Simulation summary

The reaction Ru(tmm)(CO)3 → Ru(tmm)(CO)2* + CO* (Ru(tmm)(CO)3 = tricarbonyl(trimethylenemethane)ruthenium) at a full inhibitor layer of hexanethiol (bound by HexSH → C6H13S* + ½ H2; 6.1 per nm²), less one molecule per cell, on pristine Cu(111) (1.48 nm² cell, gas at 10 Pa) was studied in transition-state theory on r2SCAN+rVV10 (remark: not checked against measurements; an unconfirmed saddle; the inhibitors move aside, over an unknown barrier; with estimated vibrations), where its log10 of the prefactor of the reaction from the adsorbed state in s⁻¹ at 250 °C equals 13.0 and its log10(k/s⁻¹) from the adsorbed state at 250 °C equals -10.6. Within r2SCAN + T-matrix, a La-for-In substitution in bixbyite In2O3 (C2-symmetric In site, neutral) (remark: not checked against measurements) is found to have a frequency of resonant phonon scattering of 2.1 THz. the reaction TiCl4(g) + 52/9 [Al(CH3)2Cl]2(g) + 13/2 H2(g) → Al3Ti(s) + 13/9 Al(CH3)3(g) + 52/9 Al(CH3)Cl2(g) + 4/3 AlCl3(g) + 13 CH4(g) was studied in ωB97M-V with measured sublimation enthalpies and rev-vdW-DF2's formation energy of the solid (remark: this method missed its lab check), where its ΔHr at 298 K equals -0.50 eV. Within r2SCAN on r2SCAN+rVV10 geometries, an F atom (bonded to Si of the surface; one of 2 alike) of reacted F2 (split into 2 × F (on Si)) on pristine p(2×2)-reconstructed Si(100) with buckled dimers (coverage 0.85 per nm²) (remark: other products may be lower) is found to have a Bader charge on F in the ground state of -0.86 e, a Bader charge on F in the core-hole state, including the charge of the hole of -0.05 e, a change in adsorbate Bader electron population from the ground state to the core-hole state (overestimates electron transfer) of 0.19 and a full span of initial-state F 1s XPS shifts within the set of like atoms (highest − lowest) of 0.17 eV. gaseous C2H (name: ethynyl radical) was studied in B2GP-PLYP-D3(BJ)//ωB97X-D3(BJ) (remark: not checked against measurements), where its VIE equals 11.59 eV, its EA (vertical) equals 2.94 eV and its anion VDE equals 3.11 eV. Within HSE06 on r2SCAN geometries, 1/6[11-2](111) slip in AlN (#216) (in the glide set, beside an intrinsic fault, as in twinning) (remark: not checked against measurements) is found to have an unstable SFE with respect to the perfect crystal, out-of-plane relaxation only of 2198 mJ/m² and a generalized stacking fault energy (GSFE) at the end of the slip path, referenced to the perfect crystal, relaxed only normal to the fault plane of -186 mJ/m². gaseous SnH2Me2 (name: dihydridodimethyltin) was studied in binary-encounter-Bethe (BEB) theory on Hartree-Fock orbitals with an ωB97M-V threshold (remark: not checked against measurements), where its maximum total electron ionization cross section σ_max equals 10.7 Å² and its electron impact energy at maximum σ_ion equals 65 eV. An Al-for-Sn substitution in rutile SnO2 (#136) (charge 0, spin 1/2, about C2v symmetry, nucleus: Sn with 6 O at 2.06 to 2.09 Å, 4.14 Å from the atom with the most spin, mean of 4 alike) was studied in r2SCAN on HSE06 geometries, where its local spin population from Voronoi analysis equals -0.001 electrons. A Cl atom (in Cl2H2MoO2; bonded to Mo; accepting 2 H bonds from O) of the adsorbed product of the step O-MoCl3(OH)* + H2O → O-MoCl2(OH)2* + HCl (earlier: MoCl5 binds at O-H and loses Cl as HCl, then H2O replaces the grafted group's Cl with OH, releasing HCl) on hydroxylated α-cristobalite SiO2(101) (single silanols, 4.9 OH/nm²) (coverage 0.61 per nm²) was studied in r2SCAN ΔSCF on r2SCAN+rVV10 geometries (remark: not checked against measurements; the product may have lower forms), where its Cl 2p3/2 binding energy shift relative to Cl bonded to H in gas-phase HCl equals -2.79 eV, its initial-state component of the Cl 2p3/2 binding energy shift with respect to Cl bound to H in gaseous HCl equals -0.49 eV and its Cl 2p3/2 BE shift due to final-state effects, referenced to Cl bound to H in HCl vapor equals -2.30 eV. Within HSE06 on r2SCAN geometries (VASP), Ga on Ge's site at the extrinsic stacking fault on (111) in Ge (Fd-3m) (charge 0, with its carrier, as in a heavily doped crystal, relative to its site in the bulk) (remark: not checked against measurements; the cell has little or no gap) is found to have a relative energy of the site with local cubic stacking at a distance of 1.2 Å from the middle of the fault of -0.018 eV and a segregation energy in a hexagonally stacked layer 2.0 Å from the fault centre of -0.023 eV. Within r2SCAN+rVV10, single Ta atom on freestanding 1T-HfS2 monolayer with one S vacancy in the top S layer (at the transition state for passing through) is found to have a Δz from the sheet mid-plane (positive upward) of -0.30 angstrom, a net atomic charge of Ta from Bader analysis of 0.94 e, a shortest Ta–S distance d_min of 2.35 angstrom, a shortest Ta–Hf distance d_min of 2.77 angstrom and a sheet deformation energy of 4.57 eV. Within PBEsol, wz-AlN with a cation-site Er concentration of 33.3% (stress-free, one quasi-random Al32Er16N48 cell, single domain) (remark: not checked against measurements) is found to have a C11 of 254 GPa, a C12 of 132 GPa, a C13 of 122 GPa, a C33 of 211 GPa and a C44 of 76 GPa. Within r2SCAN+rVV10, the tetragonal (P42/nmc) phase of ZrO2 doped with Y on 12.5% of cation sites, with 3.12% of the O sites vacant for charge compensation (stress-free, one quasi-random Zr28Y4O62 cell) is found to have an average volume per cation of 33.86 Å^3. Within r2SCAN+rVV10, a slab model of the monoclinic ZrO2 (-111) surface (P21/c, free-standing, 2 cation layers) (with 4 × (O replaced by 2 F) on each face per 44 Å² cell) (remark: not checked against measurements; it may have no barrier to the lower form; only metastable) is found to have a separation of cation layers 1 and 2 (layer 1 at the face with the higher vacuum level) of 3.372 angstrom. the gas-phase reaction SiH3Cl → SiH3 + Cl was studied in a collision-limit estimate on r2SCAN-D4//PBE0-D3(BJ) with Lindemann falloff (remark: not checked against measurements), where its decadic logarithm of the maximum rate coefficient in s⁻¹ at 300 °C in 100 Pa of N2 equals -25.7. Within LAK on r2SCAN geometries, an O atom (neighbours Ga at 1.81 Å (which has 3 O), Zn at 1.96 Å (4 O), In at 2.07 Å (5 O); 2.7 Å from the defect) at an O vacancy (charge +1; the missing O was bonded to 2 In, 1 Ga and 1 Zn; nearest metals Zn at 1.7 Å, Ga at 1.9 Å, In at 2.3 Å, In at 2.7 Å and Zn at 3.8 Å) in amorphous InGaZnO4 with a low mass density of 5.53 g cm⁻³ (remark: a learned potential made the glass; this form is never the stable one in HSE06) is found to have a local s spin magnetization inside the PAW sphere of 0.003 electrons and a p-orbital spin population in the atom's PAW sphere of 0.067 electrons.